Computed values

Formula	Space group	Method	Barrier to splitting gaseous NH3 in RPBE [eV]	Barrier to splitting adsorbed NH3 in RPBE [eV]	Transition-state energy for splitting NH3 in RPBE [eV]	Adsorption energy of whole NH3 in RPBE [eV]	Energy of NH3's fragments side by side in RPBE [eV]
SrAlSi(10-11)	P-6m2, #187	RPBE	0.46	1.02	0.46	-0.56	-0.39